Computed values

compound; case; theory; remark; Zr 3d5/2 core-level shift with respect to the substrate line [eV]
hydroxyl-covered monoclinic ZrO2(-111) with a bridging OH density of 4.5 × 10¹⁴ cm⁻²; "surface Zr atom (bonded to 6 O, and to O of the adsorbate; 1.3 Å below the adsorbate-free surface's top heavy atom) beside the adsorbed product of the step O-HfCl3* + H2O → O-HfCl2(OH)* + HCl (earlier: HfCl4 binds at O-H and loses Cl as HCl), adsorbed at a surface density of 0.75 × 10¹⁴ per cm²"; PBEsol ΔSCF on r2SCAN+rVV10 geometries; "its lab check passed, but had no case like this; the product may have lower forms; less sure for a transition metal in a compound"; 0.08